Simulation summary

When scandium fluoride [R-3c] is calculated with r²SCAN, the max. polar LO freq. is 671 cm⁻¹. When cordylite-(Ce) NaBaCe$_{2}$(CO$_{3}$)$_{4}$F is calculated with r2SCAN+U, the vibrational Helmholtz energy A$_{vib}$ at 50 K is 95 meV/atom, the vibrational Helmholtz energy A$_{vib}$ at 100 K is 93 meV/atom, the vibrational Helmholtz energy A$_{vib}$ at 200 K is 81 meV/atom, the vibrational Helmholtz energy A$_{vib}$ at 298 K is 63 meV/atom, the vibrational Helmholtz energy A$_{vib}$ at 600 K is -23 meV/atom and the vibrational Helmholtz energy A$_{vib}$ at 1000 K is -189 meV/atom. When n-type carriers in Cl1 Cs3 O1 [Pnma] is calculated with HSE06 + spin-orbit coupling, the Seebeck coefficient at 300 K and a carrier concentration of 1e+18 cm⁻³ is -368 uV/K, the Seebeck coefficient at 300 K and a carrier concentration of 1e+19 cm⁻³ is -180 uV/K and the Seebeck coefficient at 300 K and a carrier concentration of 1e+20 cm⁻³ is -57 uV/K. When Li4Ga3Si3O12Br [P-43n] is calculated with HSE06, the optical dielectric constant is 2.50, the refractive index (RI) is 1.58, the double refraction is 0.000, the reflectivity below the band gap is 0.051 and the clamped-ion polarisability is 24.9 Å³ per formula unit. We ran r2SCAN+rVV10 and r2SCAN on Ba2 F2 Ge1 Te2 [P-4m2] and found that its main Raman peak position is 92 cm⁻¹, its percent of the area under the Raman spectrum due to the strongest band is 54, its scattering efficiency per unit path length and solid angle of the strongest Raman peak is 6100 ×10⁻⁹ per cm per sr, its total Raman scattering efficiency S is 11000 ×10⁻⁹ per cm per sr and its mean optical dielectric constant is 6.47. We ran r²SCAN on B2 Ba1 La1 O6 [C2/c] and found that its RMS atomic displacement (B, a axis, 298 K) is 0.101 angstrom, its b-axis RMS displacement of B at 298 K is 0.101 angstrom, its √⟨u_c²⟩ of B at 298 K is 0.103 angstrom, its RMS atomic displacement (O, a axis, 298 K) is 0.134 angstrom, its b-axis RMS displacement of O at 298 K is 0.119 angstrom and its √⟨u_c²⟩ of O at 298 K is 0.134 angstrom. When O19 Sb6 Sr4 [I23] is calculated with r²SCAN, the elastic tensor component C$_{11}$ is 207 GPa, the elastic tensor component C$_{12}$ is 37.0 GPa and the elastic tensor component C$_{44}$ is 34.2 GPa. When n-type carriers in Hf1 O6 Sn1 Sr2 [P2$_{1}$/c] is calculated with HSE06 + spin-orbit coupling, the Seebeck coefficient at 600 K and a carrier concentration of 1e+18 cm⁻³ is -469 uV/K, the Seebeck coefficient at 600 K and a carrier concentration of 1e+19 cm⁻³ is -275 uV/K, the Seebeck coefficient at 600 K and a carrier concentration of 1e+20 cm⁻³ is -121 uV/K and the Seebeck coefficient at 600 K and a carrier concentration of 1e+21 cm⁻³ is -66 uV/K. When Mg1 Rh1 Ru1 Ta1 [F-43m] is calculated with r²SCAN, the phonon energy ħω below which 50% of the resistivity ρ(77 K) arises is 20 meV. We ran r2SCAN+rVV10 on Cu6 Nb1 Ta1 Te8 [P-4m2] (evaluated at temperature T = 300 K) and found that its 50% quantile of the κ$_{L}$-weighted phonon frequency distribution is 32 cm⁻¹ and its 90% quantile of the κ$_{L}$-weighted phonon frequency distribution is 58 cm⁻¹. We ran r²SCAN on lithium orthotitanate [Cmcm] (evaluated at temperature T = 300 K) and found that its 50% quantile of the κ$_{L}$-weighted phonon frequency distribution is 91 cm⁻¹ and its 90% quantile of the κ$_{L}$-weighted phonon frequency distribution is 242 cm⁻¹. When NaAlW2O8 [C2/c] is calculated with r²SCAN, the Na phonon band center is 160 cm⁻¹, the Al phonon band center is 408 cm⁻¹, the W phonon band center is 204 cm⁻¹ and the O phonon band center is 478 cm⁻¹. When Cd1 Cr1 F6 [R-3] is calculated with r2SCAN+U, the √⟨u_c²⟩ of Cd at 298 K is 0.125 angstrom, the root mean square atomic displacement (Cd, ⊥ c, 298 K) is 0.153 angstrom, the √⟨u_c²⟩ of Cr at 298 K is 0.105 angstrom, the root mean square atomic displacement (Cr, ⊥ c, 298 K) is 0.135 angstrom, the √⟨u_c²⟩ of F at 298 K is 0.153 angstrom and the root mean square atomic displacement (F, ⊥ c, 298 K) is 0.166 angstrom. When TaNiGa [F-43m] (at 300 K) is calculated with r²SCAN, the lattice thermal conductivity is 27 W/(m K), the isotopically pure lattice thermal conductivity is 28 W/(m K), the lattice thermal conductivity κ$_{L}$ for 100 nm grains is 11 W/(m K), the thermal diffusivity α (lattice only) is 11 mm²/s, the ρc_v is 2.48 MJ/(m³ K) and the heat-capacity-weighted anharmonic phonon linewidth as a percentage of frequency is 0.47. When barium orthotellurate [R-3] (evaluated at temperature T = 300 K) is calculated with r²SCAN, the lattice thermal conductivity along the a axis within a single 100 nm grain is 2.0 W/(m K), the κ$_{L}$ along b in a single 100 nm grain is 2.0 W/(m K) and the intragrain lattice thermal conductivity along c for a grain size of 100 nm is 1.8 W/(m K). We ran HSE06 + spin-orbit coupling on In2 S2 Se1 [P-3m1] and found that its S (undoped, 600 K) is -571 uV/K and its S (undoped, 900 K) is -388 uV/K.